MACE-MPA-0 (machine-learned potential) gives ScTiSnN in P6_3mc a bulk modulus B of 108 GPa.
r2SCAN gives the (001) surface of Y2Ta2C3 in C2/m (5.4 Å film) a work function Φ of 3.94 eV.
PBEsol gives Sn substituting for Ga (next to 1 Ga and 3 Te) in a sheet of Ga2TeS (1 in 18) (remark: doubtful) a work function Φ of 3.86 eV.
WC gives Sr2SiGeS6 in Fm-3m an atomic volume of 20.7 Å³ per atom.